DFT results

1. Ta2WMo in Fm-3m, Mn substituting for Mo, 1 in 8: GGA-PBEsol DOS near EF (about ±0.4 eV) 0.689 states/eV per atom
2. Bi3SbSe3 in P21/m, arsenic on the bismuth site (next to 1 Sb and 5 Se), substitution level 1/12: r²SCAN substitution energy 0.66 eV
3. Rh3In in Pmmn, (100) surface, 4.5 Å film: rMS-RPBEl DOS near EF (about ±0.2 eV) 0.925 states/eV per atom
4. Hf5SSe8Te in Cm, atomically thin sheet, 1-layer slab: vdW-DF2 conduction band minimum below the vacuum level 5.13 eV
5. SnTe2 in P63mc, bismuth on the tin site, substitution level 1/8: vdW-DF3-opt1 DOS near EF (about ±0.4 eV) 0.604 states/eV per atom
6. Mg4Zn4S5Te3 in P3m1, bromine on the tellurium site (site 3 of 3), substitution level 1/9: GGA-PBEsol substitution energy -0.16 eV
7. CoPt4Ni4 in I4/mmm: MACE-MPA-0 (machine-learned potential) polycrystalline shear modulus in the Voigt-Reuss-Hill approximation 76.66 GPa, VRH-averaged elastic modulus E 205.7 GPa, C11 328.9 GPa, C12 148.1 GPa, C13 181.4 GPa, C33 272.1 GPa
8. (0001)-oriented RuCu2Al6 surface in P-3m1, 10.2-Å-thick slab: r²SCAN DOS near EF (about ±0.2 eV) 0.430 states/eV per atom
9. KTl4Br5 in Immm, sulfur on the bromine site (site 1 of 3), substitution level 1/15: GGA-PBEsol (remark: doubtful: it relaxed to a cell whose proportions differ from the given one's by over 8%) substitution energy 2.26 eV
10. stannite Cu2CdGeTe4: LDA computed maximum gap around the Fermi energy 0.264 eV, computed energy separation between the highest filled and lowest empty states 0.000 eV
11. delafossite PdCoO2 in R-3m, Be substituting for Co, 1 in 7: GGA-PBEsol DOS near EF (about ±0.4 eV) 0.523 states/eV per atom
12. LaPtBi in P63mc, neutral Pt vacancy, 54-atom cell, from the pure elements: r²SCAN+SOC (remark: doubtful: it includes the strain energy of another functional's geometry) formation energy E_f 0.75 eV
13. Nb2MoWB2 in Pm: r²SCAN DOS near EF (about ±0.4 eV) 0.312 states/eV per atom, formation energy referenced to the Cmcm phases of NbMoB and NbWB -1.458 meV per atom
14. (10-10)-oriented ZrRh3Zn2 surface in P-3m1, 11.3-Å-thick slab: HSE03 DOS near EF (about ±0.2 eV) 0.333 states/eV per atom
15. (11-20)-oriented MgHfAs2 surface in R3m, 3.8-Å-thick slab: r²SCAN average nearest-neighbour interatomic distance 2.567 Å, slab thickness between the outermost nuclei 2.567 Å, closest atom–atom distance 2.561 Å
16. CsNaSe in P4/nmm, neutral Na vacancy, 24-atom cell: r²SCAN total spin moment ms of the cell 1 Bohr magnetons, maximum spin magnetic moment on a single atom 0.165 Bohr magnetons